DFT results

With r2SCAN+rVV10, we obtain for a loss peak (mostly the O-H stretch of OH bonded to Si) in the infrared difference spectrum (after less before, reacting groups only, field normal to the surface, 20 cm-1 line width) of the step O-SiMe3* + InMe3 → O-InMe2* + SiMe4 (earlier: SiMe3(NMe2) binds at O-H and loses NMe2 as HNMe2) on α-cristobalite SiO2(101) surface with 4.9 single silanol groups per nm² (1.6 nm² per periodic cell) (remark: such values missed their lab check in r2SCAN+rVV10; the product may have lower forms) a harm. freq. of 3783 cm⁻¹.